| Formula | Case | Theory | Result |
|---|---|---|---|
| CH₃OH* on Cl-precovered Mo(110), 8.9 Cl nm⁻² | 1.12 nm² cell | rev-vdW-DF2 | C–H bond distance in the adsorbate 1.10 angstrom; C–O bond distance in the adsorbate 1.43 angstrom; O–H bond distance in the adsorbate 0.97 angstrom |
| Rh(CH₂CHCH₂)₃(ads) on CH₂CHCH₂-precovered Rh(111) with a CH₂CHCH₂ areal density of 1.9 × 10^14 cm⁻² | 1.57 nm² cell | rev-vdW-DF2 | C–H bond distance in the adsorbate 1.29 angstrom |